Computed values

Formula  Symmetry  Case  Theory  Remark  Result
lithium hexafluorostannate (Li2SnF6)  P-31m  -  r²SCAN+rVV10, without spin-orbit coupling, over all directions  -  average electron effective mass 0.81 m_0
ditantalum carbide (Ta2C)  R-3m  (0001) surface plane  r²SCAN  -  work function φ 5.03 eV
RbTiO2  R-3m  (0001) surface  RPBE  relaxed again to a volume 13% larger than its try's  CO adsorption energy (RPBE) -0.33 eV
Ba2Na2O3  R-3m  -  r²SCAN+rVV10  -  enthalpy of formation -2.21 eV per atom